PBEsol predicts that a sheet of SnBiSbTe4 (+3% uniaxial strain in its plane, at right angles to a shortest lattice vector) has a CBM effective mass of 0.11 m_0.